Simulation summary

[RPBE] hcp Ru asymmetric 70° GB (10 -6 -4 1)/(8 -6 -2 -9) with interstitial S, number 25 of 76 candidate sites, most stable first, ranked by a machine-learned force field, solute areal density 0.99 nm⁻² (remark: not checked against measurements): segregation energy from its most stable site in bulk Ru (negative if bound) = -1.77 eV
[scalar-relativistic r2SCAN] isolated neutral As–Ag diatomic system, lowest electronic state found, unrestricted calculation (remark: spin-contaminated, so the true ground state's may differ): net number of unpaired spins (0.3 Å apart) = 0.00
[DFT-HSE06] monoclinic hafnium(IV) oxide, As substitutional on Hf (As_Hf), total spin moment of 0 μB in the +1 charge state and 1 μB in the 0 charge state (remark: one charge is never the lowest (negative U)): mass-weighted displacement ΔQ between the charge states (+1/0) = 4.79 amu^½ Å, largest displacement of an atom between the charge states (+1/0) = 0.50 Å
[ωB97M-V//PBE0-D3(BJ)] gas-phase reaction Zn(EtCp)2 → Zn(EtCp) + EtCp (remark: not checked against measurements): bond dissociation enthalpy at 298 K = 245.1 kJ/mol, Gibbs energy of reaction at 298 K and 1 bar = 186 kJ/mol, Gibbs energy of reaction at 500 K and 1 bar = 142 kJ/mol, Gibbs energy of reaction at 700 K and 1 bar = 98 kJ/mol